At the rev-vdW-DF2 level, a single Ta-for-Si substitution 4.6 Å deep in the Si/Ti-terminated C54-TiSi2(131) slab (indices refer to a cell with a < b < c) shows a perpendicular height of tantalum measured from the outermost atoms of the clean surface of -4.72 Å, an off-site displacement of Ta of 0.15 Å, a Ta–Ti nearest-neighbour distance of 2.59 Å, a Ta–Si nearest-neighbour distance of 2.64 Å, a net charge on tantalum (Bader partitioning) of 0.30 e and a maximum displacement of the host atoms of 0.10 Å.